ordered Ga0.5Al0.5N [P3m1], +1% biaxial strain in the (0001) plane, other dimensions held by r²SCAN -> CBM effective mass 0.23 m₀
tetragonal hafnium dioxide by AM05 -> calculated bandgap energy 4.59 eV [measured: HfO2 (phase not stated): band gap = 5.5 eV]
indium (In) [P6/mmm] by PBEsol -> density of states N(E) averaged over approximately EF ± 0.2 eV 0.569 states/eV per atom, average Fermi velocity 13.19 10⁵ m/s
Cs2PdC2 [P-3m1] by HSE06@PBE -> calculated minimum direct band gap 2.753 eV
tantalum diselenide (TaSe2), freestanding sheet by PBE (remark: without LO-TO splitting) -> highest-frequency Γ mode without LO–TO splitting 253 cm-1
BaPbNb2O6 [Fm-3m] by PBE -> volume per atom 13.8 Å^3/atom
ZrPt3SSe7 [P3m1], on the lattice of TiPt3SSe7 by PBE+D3(BJ) -> density of states N(E) averaged over approximately EF ± 0.4 eV 0.214 states/eV per atom
SnZnSSe [R3m] by MACE-MPA-0 (machine-learned potential) -> formation energy per atom -0.47 eV/atom
distrontium rhodate (Sr2RhO4) [I4/mmm], at 10 GPa by PBEsol -> lattice constant a 3.796 angstrom, unit-cell edge length c 12.27 angstrom, mass per unit volume 6.424 g/cm3, average distance from each atom to its closest neighbor 2.056 angstrom, shortest Sr nearest-neighbour distance 2.339 angstrom, longest center-to-vertex distance in the Sr coordination polyhedron 2.693 angstrom [measured: Sr2RhO4 (K2MgF4 type, I4/mmm) at ambient pressure: a = 3.85, c = 12.9 Å]
NaLaHf2O6 [Amm2], at 6 GPa by PBE -> CBM effective mass 0.98 m₀
In3AlGa2As6 [P31m] by PBE -> calculated bandgap energy 0.00 eV
hcp titanium, at 8 GPa by r²SCAN -> density of states N(E) averaged over approximately EF ± 0.2 eV 0.846 states/eV per atom, average Fermi velocity 3.311 10⁵ m/s
AgScO2 [R3m] by MACE-MPA-0 (machine-learned potential) -> volume per atom 13.7 Å^3/atom
Ga2AlBAs4 [Pm], at 1.5 GPa by PBE+D3(BJ) -> calculated bandgap energy 0.49 eV
Zr4Al3C6 [P6_3/mmc], at 5 GPa by r²SCAN -> density of states N(E) averaged over approximately EF ± 0.4 eV 0.085 states/eV per atom
SnPtSe4 [P-3m1], +1.5% biaxial strain in the (0001) plane by rVV10 -> out-of-plane strain normal to (0001) -2.437 %